DFT results

Crystal, Space group, System, Functional, Remark, Magnetization M [μB/atom]
monoclinic DyHO2, P21/m, -, N12, -, 1.25
tetragonal SrFe2ZrO6 (strontium iron zirconium oxide), P4/mmm, -, PBEsol, -, 0.41
triclinic Gd2Co2B3C, P1, at 3 GPa, HSEsol, -, 2.03
Ba2MnO3, P-3m1, at 4 GPa, PBEsol, -, 0.83
monoclinic intermetallic Fe5Co3NiPd, Cm, +1.5% uniaxial strain along [010], v2-sregTM, -, 2.03
VAl2Fe, Cccm, -, PBEsol, -, 0.41
rhombohedral CdGd3O (cadmium gadolinium oxide), R-3m, -2% uniaxial strain along [0001], PBEsol, -, 0.00
orthorhombic VAlF5 (vanadium aluminum fluoride), Immm, -, LAK, -, 0.43
tetragonal intermetallic Mn2RuGa3, P4/mmm, -, MS-PBEl, -, 0.00
rhombohedral Cu2MoCl6 (copper molybdenum chloride), R-3, +1.5% biaxial strain in the (0001) plane, r2SCAN+D3(BJ), -, 0.22
cubic intermetallic NbCo4Pt, F-43m, -, GAM, -, 1.05
orthorhombic Cd2FeHgTe4 (cadmium iron mercury telluride), Pmm2, "+2.25% uniaxial strain along [010], other dimensions held", PBEsol, -, 0.00
Pd2Co13, P-1, -, HSE06, -, 1.77
monoclinic intermetallic Mn2Fe2Al7, C2/m, -, PBEsol, -, 0.07
monoclinic SrCaIrGaO6, Cm, -, HSE06, -, 0.20
HfTi2Cr2N5, R3m, +2.4% biaxial strain in the (0001) plane, r2SCAN+rVV10, -, 0.53
Li2UO3, C2/m, -, r2SCAN, -, 0.33
tetragonal intermetallic MoCrIr6, P4/mmm, -3% uniaxial strain along [100], r2SCAN, -, 0.27
monoclinic V4Rh4As3P, Pm, on the lattice of Nb4Rh4As3P, r2SCAN, -, 0.57
rhombohedral Ca2RuAgO6 (calcium ruthenium silver oxide), R3, -, HLE16, -, 0.10
trigonal HfTiVS6 (hafnium titanium vanadium sulfide), P3m1, -, HSE12s, -, 0.11
tetragonal intermetallic FePdPt2Ni4, P-4m2, at 3 GPa, r2SCAN, -, 0.92
Lu2IrCo, P4/mmm, at 10 GPa, HSE06, -, 0.15
YTiF6, Fm-3m, -, LDA, -, 0.12
tetragonal intermetallic Cr4MgGa, P4/nmm, -, r2SCAN+rVV10, not the ground state; doubtful, 0.05
hexagonal HoSH, P-6m2, on the lattice of HoSeH, r2SCAN, -, 1.32
tetragonal intermetallic ScMn2Ga4, I4/mmm, -, MS-B86bl, -, 0.69
orthorhombic intermetallic MnFeCo2Ni, Fmm2, "+2.4% biaxial strain in the (001) plane, other dimensions held", vdW-DF2, -, 1.42
orthorhombic intermetallic Ni3Li, Pmm2, -, LDA, -, 0.28
rhombohedral intermetallic TaCo, R-3m, -, r2SCAN, -, 0.83
tetragonal YMn2C2 (yttrium manganese carbide), I4/mmm, spins alternating (110) planes, r2SCAN, -, 0.00
Sr2RuFeO6, C2/m, -, r2SCAN, -, 0.76